Simulation summary

crystal; space group; case; theory; remark; result
Ge2PBr; Pmn21; -; LDA; -; directionally averaged hole effective mass (harmonic mean) 0.416 m₀
monoclinic W2MoS4Se2; No. 8; atomically thin sheet, layer number N = 1; HSE06@PBE; doubtful; ionisation energy 6.0 eV
rhombohedral indium triphosphide; No. 166; -; PBE; doubtful; DOS near EF (about ±0.4 eV) 0.141 states/eV per atom
trigonal Ga2PAs(11-20) slab; No. 156; 3.9-Å-thick slab; PET-MAD-S 1.6 (machine-learned potential); -; surface formation energy 0.6 J/m2
Mo3SiC4; P-43m; -; PET-OMat-S (machine-learned potential); -; bulk elastic modulus 217 GPa
PdNi5Al6; C2/m; -; BLYP; -; DOS near EF (about ±0.4 eV) 0.394 states/eV per atom
orthorhombic Mg3Ni18Pt2B6; No. 42; middle pair; PET-OMat-S (machine-learned potential); -; E_int of the pair (< 0 for attraction) -0.085 eV
trigonal MgZn2S2Se; No. 156; +1.5% biaxial strain in the (0001) plane, indexed on the ordered cell; AM05; -; "computed largest energy gap near the Fermi level 1.728 eV; computed HOMO-LUMO energy gap ΔEHL 1.728 eV"
Nb2AsP; P1; Hf substituting for Nb (site 2 of 4), 1 in 12; r2SCAN+rVV10; doubtful: it includes the strain energy of another functional's geometry; energy of substitution -0.3 eV
tetragonal Nd2SbO2(101) slab; No. 139; 3.8-Å-thick slab; PBE; -; "average nearest-neighbor distance 2.421 Å; separation of the film's two opposite outermost atomic planes 2.039 Å; smallest interatomic separation 2.221 Å"
WC-type niobium mononitride(11-20) slab; No. 187; 11.7-Å-thick slab; PBEsol; -; DOS near EF (about ±0.2 eV) 0.406 states/eV per atom
tetragonal NbInN2; No. 123; -; PBEsol; -; volume per atom 12 A^3/atom